We ran DFT (PBEsol) on EuHg(110) (space group Pm-3m, No. 221) (film thickness 10.7 Å) and found that its net spin moment is 3.55 μ_B/atom.
When Ru2CoCuAl4(110) (space group P4mm, No. 99) (film thickness 4.2 Å) is calculated with hybrid DFT (HSE06) (remark: doubtful), the net spin moment is 0.25 μ_B/atom.
When MnCo3Al4(110) (space group P4/mmm, No. 123) (film thickness 4.0 Å) is calculated with WC, the net spin moment is 0.47 μ_B/atom.
When Fr2MoOCl5 (space group I4mm, No. 107) is calculated with DFT (PBEsol), the net spin moment is 0.11 μ_B/atom.
We ran hybrid DFT (HSE06) on a sheet of NiCl2 (space group P63mc) (1 layer) and found that its net spin moment is 0.67 μ_B/atom.
When MnIr4 (space group I4/m) is calculated with BLYP (remark: not the ground state), the net spin moment is 0.56 μ_B/atom.
We ran HSEsol on MnAu2Ag(100) (space group I-4m2, No. 119) (film thickness 4.0 Å) and found that its net spin moment is 1.22 μ_B/atom.
When tetragonal rutile vanadium dioxide is calculated with rMS-RPBEl, the net spin moment is 0.33 μ_B/atom.
When YbMn2Ge2 (space group I4/mmm, No. 139) is calculated with hybrid DFT (HSE06), the net spin moment is 1.49 μ_B/atom.
When VNbO4 (space group Cmm2, No. 35) is calculated with optB88-vdW, the net spin moment is 0.30 μ_B/atom.
We ran HISS on Fe5Co3Pt2 (space group P4/mmm, No. 123) and found that its net spin moment is 2.24 μ_B/atom.
We ran hybrid DFT (HSE06) on Mn2TiSe4 (space group Cm, No. 8) and found that its net spin moment is 1.43 μ_B/atom.
When Sr3Mn2NiO9 (space group P-3m1) is calculated with hybrid DFT (HSE06), the net spin moment is 0.41 μ_B/atom.
When Cs2CuMnI3Cl3 (space group Fmm2, No. 42) is calculated with DFT (PBEsol), the net spin moment is 0.40 μ_B/atom.
We ran DFT (PBEsol) on the (101) surface of Co2PtNi2Al5 (space group P4/mmm) (5.5 Å film) and found that its net spin moment is 0.16 μ_B/atom.
When CoNi3Cu4 (space group Fmm2, No. 42) is calculated with DFT (r2SCAN), the net spin moment is 0.43 μ_B/atom.
We ran DFT (PBEsol) on CoPtNiAl (space group R3m, No. 160) and found that its net spin moment is 0.43 μ_B/atom.
When Cu2Ge3O8 (space group C2/m, No. 12) is calculated with hybrid DFT (HSE06) (remark: not the ground state), the net spin moment is 0.15 μ_B/atom.
We ran HSE03 on Ca2Ru3O8(110) (space group C2/m, No. 12) (film thickness 5.0 Å) and found that its net spin moment is 0.15 μ_B/atom.
When a (100) film of CaPt2Ga2 (about 8 Å thick (on the ordered crystal's own axes), with Eu for the outermost Ca) is calculated with hybrid DFT (HSE06), the net spin moment is 0.73 μ_B/atom.
When CeRh2Ge2 (space group I4/mmm, No. 139) is calculated with DFT (LDA) (remark: doubtful), the net spin moment is 0.11 μ_B/atom.
We ran DFT (PBEsol) on BaCoSi(100) (space group P4/nmm, No. 129) (film thickness 5.8 Å) and found that its net spin moment is 0.00 μ_B/atom.
When ScCrAs2 (space group R-3m, No. 166) is calculated with mBEEF, the net spin moment is 0.72 μ_B/atom.
We ran DFT (r2SCAN) on Pd5Ni4(001) (space group Immm, No. 71) (film thickness 10.8 Å) and found that its net spin moment is 0.59 μ_B/atom.